Calculated properties

With PBEsol ΔSCF on r2SCAN+rVV10 geometries, we obtain for a surface Ti atom (bonded to 5 O, and to I of the adsorbate; 1.5 Å below the adsorbate-free surface's top heavy atom) beside reacted SiH2I2 (split into H2ISi (on O) and I (on Ti)) on surface-hydroxylated anatase TiO2(001) (4.7 OH_t/nm²) (adsorbed at a surface density of 0.78 × 10¹⁴ per cm²) (remark: its lab check passed, but had no case like this; the real surface's full reconstruction is left out; its calibration, in a metal, may not carry over; other products may be lower; less sure for a transition metal in a compound) a Ti 2p3/2 binding energy (referenced to the vacuum level of the adsorbate-free surface, calibrated to one measured line) of 462.63 eV.